Computed values

* Cr1 Fe1 O8 Rb4 (Pmn21): r2SCAN+U V/N 18.4 Å^3/atom
* magnesium bismuthate (P321), temperature: 300, grain: 50: Boltzmann equation in PET-MAD, on a structure that the potential relaxed and DFT didn't direction-averaged κL for 50 nm grains at 300 K from the phonon BTE with an MLIP 2.09 W/m·K
* Ag2 Al1 As4 In1 K4 (I222): r2SCAN meta-GGA optical dielectric constant calculated with r2SCAN 8.02
* Zr3TaO3NS4 (P21): r2SCAN meta-GGA bulk modulus 151 GPa
* O12 Sc1 Y7 (C2/c): HSE06 hybrid DFT calculated direct gap Eg^dir 5.54 eV
* N6 Nb2 Sc3 Zr1 (Cmcm): GGA-PBEsol bulk modulus 267 GPa
* Fe3Pt (Immm): r2SCAN meta-GGA formation energy per atom -0.17 eV atom⁻¹
* Tl3InTeSe3 (Cm), temperature: 600, bands: hse06, carriers: electrons, doping: 19: AMSET without the carriers' screening of phonons (r2SCAN's bands fitted to HSE06's, with spin-orbit coupling) Seebeck coefficient calculated with AMSET at 600 K and an electron concentration of 10¹⁹ cm⁻³ -277 μV/K, maximum n-type power factor at 600 K (AMSET) 8.1 μW/(cm K²), (S²σ)_max along the best-performing axis (n-type, T = 600 K, AMSET) 9.1 μW/(cm K²), AMSET n-type PF_best/PF_worst at 600 K and the optimal doping for the best axis 1.3, zT_max (n-type, 600 K, assumed κ_lat) 0.32
* Ba2 O8 Pd1 V2 (C2/m): the Bethe-Salpeter equation (on r2SCAN's bands) lowest singlet exciton binding energy from the Bethe–Salpeter equation 1.972 eV, first bright exciton energy above S1 1273 meV, E(first non-dark singlet) − E(S1) 1273 meV, total oscillator strength density of the lowest-lying bright exciton 0.29 per nm³, f_osc (first bright exciton, optimal polarization) 0.9 per nm³, energy of the lowest singlet exciton relative to the lowest triplet 458.9 meV
* Co1 Ni3 Si8 (Pm-3m), spin-orbit: if heavy: r2SCAN meta-GGA electrical resistivity of a square nanowire 8 nm wide at 300 K (r2SCAN, with any SOC correction) 27.9 μΩ cm
* Bi2 Ni1 O4 (P4/ncc): r2SCAN+U decomposition energy (negative if stable) 72 meV per atom
* lithium aluminum selenide (P-4m2): r2SCAN+rVV10 crystallographic density Dx 3.53 g cm⁻³, decomposition energy (negative if stable) 21 meV per atom, cohesion energy 3.92 eV atom⁻¹
* Nb1 O6 Rb1 Sr1 Ti1 (Cm): r2SCAN meta-GGA magnetic moment 0.00 μ_B/atom
* Ca1 Cu2 H6 Na1 (Fm-3m): r2SCAN meta-GGA bulk modulus 78 GPa
* O20 Pb1 Sn9 (P2/m), wavelength: 355, thickness: 2000, diameter: 50, bias: 3, gap: HSE06, bands: semilocal: AMSET (on r2SCAN's bands) electron mobility in the photodiode 288.0 cm²/(V s), μh (photodiode) 15.2 cm²/(V s)
* AlV3O6F2 (C2/m): r2SCAN+U maximum local magnetic moment 1.46 μB, magnetization 0.37 T, FM stabilisation energy against the most favourable competing order 13 meV per magnetic atom